Calculated properties

Ti4AlBi [No. 12] was studied in PBEsol, where its density of states within about 0.4 eV of the Fermi level equals 0.910 states/eV per atom and its highest zone-centre vibration of the computed cell equals 309.3 cm⁻¹.

Within HSE06, MoTiSiGe3 [No. 5] is found to have a density of states within about 0.4 eV of the Fermi level of 0.286 states/eV per atom.

Al3Si2N3O4 [No. 119] was studied in r2SCAN, where its density of states within about 0.4 eV of the Fermi level equals 0.128 states/eV per atom.

Within r2SCAN, La3Y3Bi3Te2Se [No. 8] (4 GPa) is found to have a density of states within about 0.4 eV of the Fermi level of 0.436 states/eV per atom.

Ba4CuAu3 [No. 187] was studied in r2SCAN, where its density of states within about 0.4 eV of the Fermi level equals 0.726 states/eV per atom, its highest zone-centre vibration of the computed cell equals 123.2 cm⁻¹ and its energy of mixing from BaCu and BaAu in the P63/mmc structure equals -10.52 meV/atom.

Within vdW-DF3-opt2, AuSn2Sb [C2/m] is found to have a density of states within about 0.4 eV of the Fermi level of 0.456 states/eV per atom.

ScSbSe [No. 129] was studied in r2SCAN, where its density of states within about 0.4 eV of the Fermi level equals 0.434 states/eV per atom.

Within BEEF-vdW, Ta2NbAu6 [No. 166] is found to have a density of states within about 0.4 eV of the Fermi level of 0.398 states/eV per atom, a highest zone-centre vibration of the computed cell of 170.8 cm⁻¹ and an energy of mixing from NbAu2 and TaAu2 in the P6/mmm structure of -1.240 meV/atom.